Calculated properties

With r2SCAN+rVV10, we obtain for thortveitite-type Mg2As2O7 (C2/m) (+2% uniaxial strain along [010]) an electron band mass of 0.41 m₀.
With PBEsol+DMFT, we obtain for cobalt niobate (C2/m) a largest persistent d-electron local moment in the paramagnet of 2.907 Bohr magnetons and a largest instantaneous d-shell moment m_inst of 2.929 Bohr magnetons.
With PBEsol, we obtain for SnGeO₄ (Cmmm) (under biaxial strain of -2.4% in the (100) plane) a harmonic mean of the directional hole effective masses of 1.294 m₀, a strain energy of 21.54 meV atom⁻¹ and a mean in-plane stress σ_∥ (positive = tensile) of -13.75 GPa.
Calculations on InGaZnO4 (R3m) (+1.5% shear strain between [11-20] and [1-100]) with mBJ yield an electron band mass of 0.33 m₀. When unstrained InGaZnO4 (amorphous) is measured, the electron mass is 0.34 m_e.